First-principles data

When SnTiSSe₃ [Cm] is calculated with r2SCAN+D3(BJ), the minimum distance from Ti to its nearest neighbors is 2.409 Å and the longest Ti–X distance (X = first-shell neighbor) is 2.632 Å.
We ran DFT (r2SCAN) on γ-trititanium pentaoxide [C2/c] and found that its minimum distance from Ti to its nearest neighbors is 1.884 Å and its longest Ti–X distance (X = first-shell neighbor) is 2.166 Å.